N_O defect in a-In-Ga-Zn-O with a cation ratio of In:Ga:Zn = 1:1:2, substituting for O that had Zn neighbors at 1.96, 1.97 and 2.12 Å and one In at 2.17 Å, Fermi energy at the conduction band edge, with respect to ½N<sub>2</sub> and ½O<sub>2</sub> by HSE06 (relaxed in HSE06) (remark: a learned potential made the glass; not checked against measurements, and a related check on crystals missed; one site in one model) -> formation energy at charge +1 6.21 eV, formation energy at charge 0 4.54 eV, formation energy at charge -1 3.74 eV
antipolar Pbca phase of Hf<sub>0.5</sub>Zr<sub>0.5</sub>O<sub>2</sub> with 12.5% of the cations replaced by La, another 6.25% by Ce and 3.12% of the O atoms removed for charge compensation, fully relaxed, single Hf<sub>13</sub>Zr<sub>13</sub>La<sub>4</sub>Ce<sub>2</sub>O<sub>62</sub> SQS by r2SCAN+rVV10 (remark: not checked against measurements; the antipolar phase is strongly distorted) -> smallest pseudocubic lattice constant 5.151 Å, b<sub>pc</sub> (a<sub>pc</sub> ≤ b<sub>pc</sub> ≤ c<sub>pc</sub>) 5.178 Å, longest cell edge in the pseudocubic setting 5.271 Å
β-Si3N4 in P63/m, Al on Si's site next to interstitial O, charge 0, spin 1/2, about C1 symmetry by HSE06 -> total aluminum spin population 0.00 electrons, total nitrogen spin population 0.52 electrons, total oxygen spin population 0.47 electrons, total silicon spin population 0.02 electrons
isolated Cr adatom on Mo(110) by r2SCAN+rVV10 (remark: this method missed its lab check on metal adatoms; functionals disagree on its spin) -> ΔE<sub>ads</sub> from the free atom (negative = exothermic) -3.038 eV
the reaction Ta(CH3)Br4* + H* → TaBr4* + CH4* on Al-terminated Al3Ta(110) by optB88-vdW//rev-vdW-DF2 (remark: the same calculation in rev-vdW-DF2 missed its lab check; a lower minimum lies just before the saddle) -> activation barrier with respect to the separately adsorbed reactants 0.51 eV
gas-phase dissociation PdH(acac) → Pd(acac) + H, acac: acetylacetonato by PBE0-D3(BJ)//ωB97X-D3(BJ) (remark: not checked against measurements) -> D_0 2.15 eV
Ga adatom on free-standing graphene with a divacancy having 4 edge C atoms substituted by O, at the relaxed adatom position by r2SCAN+rVV10 (remark: this method missed its lab check) -> distance from the sheet's mid-plane 1.50 Å
Si<sub>3</sub>Ge:Bi (P-4m2, [Bi] = 7.5×10²⁰ cm⁻³, 6.25% of Ge sites), ordered alloy, periodically repeated neutral dopants, lattice constants fixed at the undoped r2SCAN values, no SOC by LAK on r2SCAN geometries (remark: not checked against measurements) -> ΔE<sub>C</sub> on doping, lowest sublevel of the split edge -0.223 eV, unfolded spectral weight of the lowest component of the split conduction band minimum 85 %, conduction band edge shift ΔE<sub>c</sub> on doping (second-lowest split level) 0.244 eV, unfolding weight of the second CBM sublevel in order of increasing energy 11 %
Li and B co-doped wurtzite ZnO (4.17% and 4.17% of cation sites, respectively), zero pressure, one Zn<sub>44</sub>Li<sub>2</sub>B<sub>2</sub>O<sub>48</sub> SQS, single-domain state by LDA (remark: not checked against measurements) -> elastic stiffness C<sub>11</sub> 216 GPa, elastic stiffness C<sub>12</sub> 130 GPa, elastic stiffness C<sub>13</sub> 116 GPa, elastic stiffness C<sub>33</sub> 235 GPa, elastic stiffness C<sub>44</sub> 40 GPa
aqueous Si–N bond cleavage in Si(NH<sub>2</sub>)F<sub>2</sub>-NHSiH<sub>3</sub> (Si3N4 cluster model) by H2O with the assistance of H<sub>3</sub>PO<sub>4</sub>, with 3 extra explicit water molecules and 1 M etchant, via an associative route by LC-ωPBE-D3(BJ)/SMD//B3LYP-D4 (remark: this method missed its lab check; the change with temperature is unreliable; probably overstates the barrier, as another protonated group would leave first; ωB97M-V's Si-N barriers are far below those from measured etch rates) -> per-bond log10 TST rate (rate in s⁻¹) for 1 M etchant at T = 80 °C 3.1, per-bond log10 TST rate (rate in s⁻¹) for 1 M etchant at T = 160 °C 4.7
interstitial H in amorphous In-Ga-Zn-O with an In:Ga:Zn atomic ratio of 3:2:1, site mean, E<sub>F</sub> set to the CBM, μ = ½E(H<sub>2</sub>) by HSE06 (relaxed in HSE06) (remark: a learned potential made the glass; not checked against measurements; some of its traps are shallow in r2SCAN, and may ionise in a larger cell) -> formation energy at charge -1 0.70 eV
amorphous In-Ga-Zn-O (In:Ga:Zn = 5:1:6), O atom (bonded to 2 In and 2 Zn; 3.59 Å from the defect) at an O vacancy (charge +2; the missing O was bonded to 2 In and 2 Zn; nearest metals Zn at 2.0 Å, Zn at 2.4 Å, In at 2.4 Å, In at 2.7 Å and Zn at 3.0 Å) by r2SCAN (remark: not checked against measurements; a learned potential made the glass; without the cell's charged background, about 0.2 eV higher per unit of positive charge; with the core hole its sign may differ) -> initial-state contribution to the O 1s binding energy shift from the average over O atoms in the defect-free film 0.13 eV, O 1s BE shift (initial state only, same atom, defective minus pristine) 0.26 eV
self-localized holes in the peroxide configuration (q = +2) in an amorphous In-Ga-O network with 1 In to every 5 Ga, in the few-Å vicinity of a VBM O atom, initially threefold coordinated (Ga 1.86 Å, In 2.03 Å, In 2.13 Å) by HSE06 (remark: a learned potential made the glass; not checked against measurements, and a related check on crystals missed; a single hole may be bound too weakly; one site in one model) -> effective correlation energy U -0.70 eV
bare a-InGaZnO<sub>4</sub> surface, surface O atom (bonded to Ga, Zn and In, and to Mg of the adsorbate; 2.0 Å below the adsorbate-free surface's top heavy atom) beside reacted MgCp2 (split into C5H5Mg (on O and Zn) and C5H5 (on In)), θ = 0.86 nm⁻² by r2SCAN ΔSCF on r2SCAN+rVV10 geometries (remark: its lab check passed, but had no case like this; one small patch, and a learned potential made the glass; other products may be lower) -> O 1s binding energy (referenced to the vacuum level of the adsorbate-free surface, calibrated to one measured line) 536.33 eV, O 1s CLS relative to the substrate component 0.29 eV, O 1s initial-state shift vs. the substrate line 0.18 eV, O 1s core-level shift from the substrate line (final-state part only) 0.11 eV
P21/c monoclinic phase of ZrO<sub>2</sub> with La dopants on 3.12% of cation sites and Ta co-dopants on 3.12%, fully relaxed, single Zr<sub>30</sub>LaTaO<sub>64</sub> SQS by HSE06 (remark: not checked against measurements) -> smallest pseudocubic lattice constant 5.167 Å, b<sub>pc</sub> (a<sub>pc</sub> ≤ b<sub>pc</sub> ≤ c<sub>pc</sub>) 5.207 Å, longest cell edge in the pseudocubic setting 5.340 Å
gaseous MoCp2(NH2)2, name: diamidobis(cyclopentadienyl)molybdenum by r2SCAN-D4//ωB97X-D3(BJ) (remark: not checked against measurements; a ground state's spin is unsure) -> electron affinity E(optimized neutral) − E(optimized anion) 0.48 eV, negative-ion vertical detachment energy 0.99 eV
rutile magnesium fluoride in P4<sub>2</sub>/mnm, No. 136, Li in an interstitial position by r2SCAN with HSE06 band edges (remark: a lower state may be missing; a further charge may be stable) -> upper limit of the stable charge-state range 1 e, q<sub>min</sub> (lowest stable charge state) 0.00 e
the reaction H2O* + Cl* → HCl* + OH* on Al-terminated θ-CuAl2(001) by RPBE//rev-vdW-DF2 (remark: a lower minimum lies just before the saddle) -> activation barrier with respect to the separately adsorbed reactants 0.77 eV
atomic B on the Al-terminated RuAl(100) surface, 1.4 B atoms/nm², most stable site by BEEF-vdW on rescaled rev-vdW-DF2 geometries (remark: the same calculation in rev-vdW-DF2 missed its lab check on pure metals) -> adsorption energy of B relative to gas-phase BH<sub>3</sub> − 3/2 H<sub>2</sub> (negative = exothermic) 0.74 eV
single interstitial Cu atom in a-Nb<sub>2</sub>O<sub>5</sub>, total charge +1, E<sub>F</sub> halfway between the band edges, sample mean over cells with the metal at each cell's lowest-energy site by HSE06 on r2SCAN geometries (remark: not checked against measurements; a learned potential made the glass; the glass settled further in some cells) -> solution energy relative to an isolated Cu atom -3.53 eV
α-quartz silica, substitutional C on the Si site complexed with Cu in an interstitial position, charge 0, spin 1/2, about C2 symmetry, nucleus: O with 2 Si at 1.62 to 1.63 Å, 4.26 Å from the atom with the most spin, mean of 2 alike by DD-PBE0 on HSE06 geometries -> isotropic hyperfine interaction with the oxygen-17 nucleus -1.42 MHz, anisotropic ¹⁷O hyperfine coupling constant b (A∥ = a + 2b) -0.72 MHz, e²qQ/h for ¹⁷O -5.07 MHz, spin-up minus spin-down electron count in the atom's Voronoi cell 0.003 electrons
second transition state in the aqueous cleavage of the Si-Si bond of SiF3-SiH3 (a cluster model of silicon) by F⁻, 3 further explicit waters, etchant at 1 mol/L, associative path; at this point: Si-O forms by ωB97M-V/SMD//B3LYP-D4 -> Wiberg bond index (WBI) for the Si-Si bond to the departing group 0.88, IAO net charge q(Si) of the central atom 1.68 e, partial charge on the leaving silicon from intrinsic atomic orbital analysis 0.26 e, Wiberg bond order of the Si–O bond being formed 0.11
gas-phase reaction Cu(acac)2 → Cu(CH3C(O)CHCO)(acac) + CH3, acac: acetylacetonate by a collision-limit estimate on ωB97M-V//PBE0-D3(BJ) with Lindemann falloff (remark: not checked against measurements) -> log10(k<sub>max</sub> / s⁻¹) at 300 °C in 100 Pa N<sub>2</sub>, with k<sub>max</sub> an upper bound on the rate constant -9.8
Y,Ce-codoped polar orthorhombic (Pca2_1) Hf<sub>0.5</sub>Zr<sub>0.5</sub>O<sub>2</sub> with Y on 6.25% and Ce on 3.12% of the cation sites and compensating vacancies on 1.56% of the O sites, fully relaxed, single Zr<sub>15</sub>Hf<sub>14</sub>Y<sub>2</sub>CeO<sub>63</sub> SQS by PBEsol (remark: not checked against measurements) -> arithmetic mean of the Voigt and Reuss bulk moduli 207 GPa, shear modulus (Voigt–Reuss–Hill average) 97 GPa